First-principles data

When the reaction 2 NiCp2(g) + 3 [Al(CH3)2Cl]2(g) + 31/6 H2(g) → Ni2Al3(s) + 3 Al(CH3)Cl2(g) + 4 CpH(g) + 2/3 C2H4(g) + 23/3 CH4(g) is calculated with optB88-vdW//rev-vdW-DF2 (remark: this method missed its lab check, putting depositions too far uphill), the electronic reaction energy is -4.45 eV, the reaction free energy with each gas at 1 bar (200 °C) is -7.09 eV, the reaction free energy with each gas at 1 bar (300 °C) is -7.76 eV and the reaction free energy with each gas at 1 bar (400 °C) is -8.38 eV.
When the reaction 9 Cu(hfac)(vtms)(g) + 67 [Al(CH3)2Cl]2(g) + 117/2 H2(g) → Cu9Al4(s) + 63 AlH(CH3)2(g) + 67 Al(CH3)Cl2(g) + 9 vtms(g) + 18 C2H2(g) + 18 CO(g) + 66 CH3(g) + 54 HF(g) (hfac: hexafluoroacetylacetonate, vtms: vinyltrimethylsilane, SiC5H12) is calculated with optB88-vdW//rev-vdW-DF2 (remark: this method missed its lab check, putting depositions too far uphill), the electronic reaction energy is 279.28 eV, the reaction free energy with each gas at 1 bar (200 °C) is 132.72 eV, the reaction free energy with each gas at 1 bar (300 °C) is 104.94 eV and the reaction free energy with each gas at 1 bar (400 °C) is 77.44 eV.
When the reaction Rh(CH2CHCH2)(CO)2(g) + 17/6 O3(g) → Rh(s) + 3 CO2(g) + 2 CO(g) + 5/2 H2O(g) is calculated with r²SCAN+rVV10//rev-vdW-DF2 (remark: this method missed its lab check, putting depositions too far uphill), the electronic reaction energy is -21.73 eV, the reaction free energy with each gas at 1 bar (200 °C) is -23.98 eV, the reaction free energy with each gas at 1 bar (300 °C) is -24.46 eV and the reaction free energy with each gas at 1 bar (400 °C) is -24.93 eV.
When the reaction Ti(CH3)2Cp2(g) + 2 (CH3)3CNH2(g) → Ti(s) + 2 CpH(g) + 2 CH3C(CH3)NH(g) + 4 CH3(g) is calculated with RPBE//rev-vdW-DF2 (remark: this method missed its lab check, putting depositions too far uphill), the electronic reaction energy is 9.47 eV, the reaction free energy with each gas at 1 bar (200 °C) is 4.64 eV, the reaction free energy with each gas at 1 bar (300 °C) is 3.78 eV and the reaction free energy with each gas at 1 bar (400 °C) is 2.93 eV.
When the reaction Zr(CH3O)(MeCp)2(CH3)(g) + 25/6 AlH3(N(CH3)3)(g) → ZrAl3(s) + 7/6 Al(MeCp)(g) + cyclo[C(CH2)CHCHCHCH](g) + 25/6 N(CH3)3(g) + CO(g) + 55/6 H2(g) is calculated with rev-vdW-DF2 (remark: this method missed its lab check, putting depositions too far uphill), the electronic reaction energy is 5.94 eV, the reaction free energy with each gas at 1 bar (200 °C) is -1.87 eV, the reaction free energy with each gas at 1 bar (300 °C) is -3.29 eV and the reaction free energy with each gas at 1 bar (400 °C) is -4.72 eV.
We ran r²SCAN+rVV10//rev-vdW-DF2 on the reaction MoO2Cl2(g) + 4 NH3(g) → MoN(s) + 3 H2(g) + 3/2 N2(g) + 2 HCl(g) + 2 H2O(g) (remark: this method missed its lab check, putting depositions too far uphill) and found that its electronic reaction energy is 3.12 eV, its reaction free energy with each gas at 1 bar (200 °C) is 0.37 eV, its reaction free energy with each gas at 1 bar (300 °C) is -0.03 eV and its reaction free energy with each gas at 1 bar (400 °C) is -0.44 eV.
When the reaction Ir(MeCp)(chd)(g) + 9/4 N2H4(g) → Ir(s) + C6H6(g) + 9/2 HCN(g) + 15/4 H2(g) + 3/2 CH4(g) (chd: 1,3-cyclohexadiene) is calculated with r²SCAN+rVV10//rev-vdW-DF2 (remark: this method missed its lab check, putting depositions too far uphill), the electronic reaction energy is 3.60 eV, the reaction free energy with each gas at 1 bar (200 °C) is -2.85 eV, the reaction free energy with each gas at 1 bar (300 °C) is -3.93 eV and the reaction free energy with each gas at 1 bar (400 °C) is -5.02 eV.
We ran rev-vdW-DF2 on the net deposition reaction HfCl4 (g) + 6 SiH2I2 (g) -> HfSi (s) + 3 SiI4 (g) + 2 SiCl2 (g) + 6 H2 (g) (remark: this method missed its lab check, putting depositions too far uphill) and found that its electronic reaction energy is 3.35 eV, its reaction free energy with each gas at 1 bar (200 °C) is 1.33 eV, its reaction free energy with each gas at 1 bar (300 °C) is 0.96 eV and its reaction free energy with each gas at 1 bar (400 °C) is 0.59 eV.